Simulation summary

## c-BN, Cu at the B position, charge 0, spin 1, about C2v symmetry, nucleus: B with 4 N at 1.53 to 1.57 Å, 2.65 Å from the atom with the most spin, mean of 4 alike
HSE06 results
quadrupole coupling eQVzz/h of ¹¹B: -0.21 MHz
field-gradient asymmetry η: 0.10
net spin on the atom (in its Voronoi cell): -0.004 electrons
net s spin on the atom (in its PAW sphere): -0.002 electrons
net p spin on the atom (in its PAW sphere): -0.007 electrons